Task: estimate the r2SCAN result for recoil-free γ-ray resonance absorption by gold-197 in Ca2AgAu2 (P4/mbm).
Answer: quadrupole splitting (Au) 2.02 mm/s, field gradient Vzz (Au) 18.9 ×10²¹ V/m² and field gradient's asymmetry (Au) 0.21

Q: What does G0W0 from r2SCAN, plus r2SCAN's shift by spin-orbit coupling give for PtSe2 (P-3m1) (geometry: r2SCAN)?
A: The calculated band gap is 0.81 eV.
Experimentally, PtSe2 (1T, P-3m1) has a band gap of 0.62 eV (film, bilayer, scanning tunneling spectroscopy).

Task: estimate the r2SCAN+rVV10 with HSE06 band edges result for an aluminum self-interstitial (Al_i) in CuAu-I InAlAs2 (at the defect's most favorable μ limit) (remark: further charges may be stable).
Answer: formation energy with Fermi level at valence band top (charge +1) 2.24 eV

Task: estimate the r2SCAN result for recoil-free γ-ray resonance absorption by gold-197 in BaAu4Al4 (P42/nmc).
Answer: quadrupole splitting (Au) -1.77 mm/s, field gradient Vzz (Au) -16.7 ×10²¹ V/m² and field gradient's asymmetry (Au) 0.01

Task: estimate the r2SCAN result for V4GeSiN2 (P-6m2).
Answer: Curie Weiss temperature -451 K

Task: estimate the r2SCAN + SOC result for VMnRuGa (F-43m).
Answer: orbital moments (spins along [1 −1 1], Mn) 0.027 μB, orbital moments (spins along [1 −1 1], Ru) 0.014 μB, orbital moments (spins along [110], Mn) 0.020 μB and orbital moments (spins along [110], Ru) 0.010 μB

Task: estimate the r2SCAN result for Ba2Au3Sn4Bi (P-4m2).
Answer: shear modulus 14.5 GPa, Young's modulus 40.2 GPa and universal anisotropy index 0.26

Q: What does r2SCAN with HSE06 band edges give for Nd on Cd's site in CdO (Fm-3m) (in the growth that favours it most) (remark: further charges may be stable; Its formation energy is below zero at every Fermi level, so either the crystal takes up this defect in bulk, or a competing phase that would limit it isn't listed)?
A: The formation energy with Fermi level at valence band top (charge 0) is -0.77 eV.

Q: What does r2SCAN give for Hf2Pd2Au (Cmcm)?
A: The field gradient Vzz (Hf) is 6.33 ×10²¹ V/m².

Q: What does r2SCAN give for SrIrCu2 (R3m)?
A: The quadrupole coupling size (Ir) is 414 MHz and the highest NQR line (Ir) is 207 MHz.

Q: What does r2SCAN give for sodalite-type Ca4Al6O12S (I-43m) (T = 300 K)?
A: The frequency below which heat is carried (50%) is 55 cm-1 and the frequency below which heat is carried (90%) is 289 cm-1.

Task: estimate the r2SCAN+U result for EuReN3 (C2/c).
Answer: Curie Weiss temperature 13 K

Q: What does r2SCAN give for LiPb2IrO6 (R3)?
A: The sizes of spin moments (with spin-orbit coupling, Ir) is 0.14 μB and the net spin moment (with spin-orbit coupling) is 0.25 μB per formula unit.

Q: What does r2SCAN + SOC give for NbCoRhPt (Pmmm)?
A: The orbital moments (spins along c, Co) is 0.035 μB and the orbital moments (spins along b, Nb) is -0.008 μB.

Q: What does r2SCAN give for amorphous Zr78Al13Ta9 (remark: a learned potential made the glass)?
A: The Young's modulus is 65.084 GPa.

Q: What does r2SCAN give for Sr5AuP (P21/m)?
A: The field gradient Vzz (Au) is -16.6 ×10²¹ V/m², the field gradient's asymmetry (Au) is 0.34, the quadrupole coupling size (Au) is 220 MHz and the highest NQR line (Au) is 112 MHz.

Task: estimate the r2SCAN result for NiPt8Au2 (C2/m).
Answer: quadrupole coupling size (Au) 31.6 MHz and highest NQR line (Au) 17.1 MHz

Q: What does r2SCAN with HSE06 band edges give for nitrogen on the sulfur site (N_S) in Y4N2S3 (Pnnm) (Wyck. 2a, frac. coords. 0 0 0, most defect-favoring growth limit)?
A: The formation energy with Fermi level at valence band top (charge 0) is 2.84 eV and the formation energy with Fermi level at valence band top (charge -1) is 3.45 eV.

Q: What does r2SCAN+U give for EuLuAgTe3 (Cmcm)?
A: The Curie temperature is 2.4 K, the mean field temperature is 3.6 K, the Curie Weiss temperature is 3.6 K and the magnon bandwidth is 0.41 meV.

Task: estimate the HSE06 result for the nitrogen vacancy (V_N) in amorphous Hf2Si2N2O5 (site-averaged) (remark: this method missed its lab check in oxides; a learned potential made the glass).
Answer: vertical level above valence band (charge +1 to +2) 0.87 eV and vertical level below conduction band (charge +1 to +2) 3.51 eV

Q: What does r2SCAN give for recoil-free γ-ray resonance absorption by osmium-189 in K2Na3OsO6 (C2/m)?
A: The quadrupole coupling (Os) is 10.92 mm/s, the field gradient Vzz (Os) is 15.3 ×10²¹ V/m² and the field gradient's asymmetry (Os) is 0.42.

Q: What does r2SCAN with HSE06 band edges give for antimony substituting for tin (Sb_Sn) in TiSnO4 (I41md) (at the defect's most favorable μ limit)?
A: The formation energy with Fermi level at valence band top (charge 0) is 0.29 eV.

Task: estimate the r2SCAN + SOC result for Mn2TeSe3 (P-3m1).
Answer: orbital moments (spins along c, Te) 0.053 μB, orbital moments (spins along c, Se) 0.018 μB, orbital moments (spins along a, Te) 0.040 μB and orbital moments (spins along a, Se) 0.012 μB

Task: estimate the r2SCAN + SOC result for Nb2Co3Ir3 (Amm2).
Answer: magnetic anisotropy constant 1.45 MJ/m³ and magnetic anisotropy energy 0.33 meV per magnetic atom